DFT results

Calculations on Sc$_{5}$MoN$_{6}$(0 1 0) (C2/m) (t$_{film}$ = 4.7 Å) with PBEsol+DMFT yield a largest paramagnetic-state d-shell local moment at long times of 0.397 Bohr magnetons, a maximum short-time (τ = 0) d-shell moment of 1.715 Bohr magnetons and an effective mass enhancement of 1.203.

Calculations on Mg substituting for Na (5-fold site) in Na2MnP2O7 (P-1) (1 in 8) with PBEsol+DMFT yield a largest paramagnetic-state d-shell local moment at long times of 4.884 Bohr magnetons and a maximum short-time (τ = 0) d-shell moment of 4.895 Bohr magnetons.